First-principles data

When orthorhombic In₄PAsSb₂ (space group Pmm2, orthorhombic) is calculated with r2SCAN (remark: without LO-TO splitting), the highest zone-center phonon frequency is 283 cm-1.